Calculated properties

Ta2TiSiC4 (space group P3m1) (P3m1 order with 30% unlike pairs) was studied in hybrid DFT (HSE06) (remark: doubtful: it includes the strain energy of another functional's geometry), where its energy difference ΔE with respect to the P3m1 arrangement having 40% dissimilar-atom pairs equals -12.30 meV/atom.